First-principles data

formula & space group & functional & result \\
\hline
B2 ScAu & - & PET-OMAD-S (machine-learned potential) & Voigt–Reuss–Hill shear modulus 39.21 GPa; Hill-averaged Young's modulus 105.0 GPa; elastic stiffness constant C$_{11}$ 142.0 GPa; elastic stiffness constant C$_{12}$ 91.42 GPa; elastic stiffness constant C$_{44}$ 52.60 GPa; Poisson's ratio (Voigt–Reuss–Hill average) 0.338 \\
HgZnSe$_2$ & R3m & PET-OMAD-S (machine-learned potential) & Voigt–Reuss–Hill shear modulus 19.65 GPa; Hill-averaged Young's modulus 52.67 GPa; elastic stiffness constant C$_{11}$ 82.84 GPa; elastic stiffness constant C$_{12}$ 39.00 GPa; elastic stiffness constant C$_{13}$ 37.94 GPa; elastic stiffness constant C$_{33}$ 99.68 GPa \\